Task: estimate the HISS result for an O vacancy with added H near the interface of orthorhombic Hf0.5Zr0.5O2(100) on amorphous SiO2 (d = 1.8 Å from interface 1, in the o-Hf0.5Zr0.5O2 region) (remark: one site in one model; a metastable level in HSE06; the same calculation in HSE06 missed its lab check).
Answer: Fermi energy, from the orthorhombic Hf0.5Zr0.5O2 VBM, at which charge states +1 and 0 are equally stable 5.56 eV and Fermi energy, from the orthorhombic Hf0.5Zr0.5O2 VBM, at which charge states 0 and -1 are equally stable 5.42 eV